Computed values

When V2Sn3Se10 (space group C2/m) is calculated with rVV10, the N(E) within ~0.4 eV of EF is 0.627 states/eV per atom, the electron spin polarization in an energy window around EF is 40.61 % and the largest single-site spin moment (m_max) is 1.043 Bohr magnetons. We ran DFT (LDA) on MnRhCoAl (space group No. 216) and found that its N(E) within ~0.4 eV of EF is 0.620 states/eV per atom, its electron spin polarization in an energy window around EF is 78.62 % and its largest single-site spin moment (m_max) is 2.839 Bohr magnetons. When NiO (nickel oxide) (space group No. 29) (cell parameters taken from SnO) is calculated with rev-vdW-DF2, the N(E) within ~0.4 eV of EF is 0.997 states/eV per atom. When Cu9In2Ge (space group No. 139) (ordered I4/mmm structure with 67% unlike-atom pairs) is calculated with DFT-r2SCAN (remark: doubtful), the N(E) within ~0.4 eV of EF is 0.267 states/eV per atom and the total energy with respect to the P4/mmm-ordered phase is 11.19 meV per atom.